An N atom (bonded to 3 C; one of 2 alike) of intact adsorbed 1,3-dimethylimidazol-2-ylidene on hydroxylated anatase TiO2(001), with 4.7 terminal OH per nm² (coverage 0.78 per nm²) was studied in r2SCAN+rVV10 (remark: the real surface's full reconstruction is left out; at best metastable, as a reacted form is lower), where its shortest bond length N-C equals 1.36 Å, its longest bond length N-C equals 1.46 Å and its height above the adsorbate-free surface's top heavy atom equals 1.7 Å. An N atom (bonded to 2 C and Sn, and to Mg of the surface; one of 3 alike) of intact adsorbed Sn(NMe2)4 on bare MgO(100) (coverage 0.71 per nm²) was studied in r2SCAN+rVV10, where its shortest bond length N-C equals 1.46 Å, its longest bond length N-C equals 1.47 Å, its bond length N-Sn equals 2.15 Å, its bond length N-Mg (to the surface) equals 2.27 Å and its height above the adsorbate-free surface's top heavy atom equals 2.4 Å.